| crystal | space group | method | average volume per atom [Å^3/atom] |
|---|---|---|---|
| ordered Cd0.5Hg0.5Te | P4/mmm | MACE-MPA-0 (machine-learned potential) | 29.4 |
| CrMoO5 | P4/n | PBE+U | 12.7 |